First-principles data

Q: What does r²SCAN give for monoclinic In<sub>2</sub>BP<sub>2</sub>As (Cm)?
A: The ρ is 4.965 g/cm^3, the mean nearest-neighbour (NN) spacing is 2.211 Å, the lattice parameter a is 12.95 Å, the unit-cell parameter b is 3.815 Å, the lattice parameter c is 5.663 Å and the β angle of the conventional unit cell is 115.5 degrees.

Task: estimate the r²SCAN result for AgCu4PdSn2 (Pmm2).
Answer: ρ 9.637 g/cm^3, mean nearest-neighbour (NN) spacing 2.699 Å, lattice parameter a 4.437 Å, unit-cell parameter b 5.688 Å, lattice parameter c 4.820 Å and average Pd-site bond length (12 nearest neighbors) 2.772 Å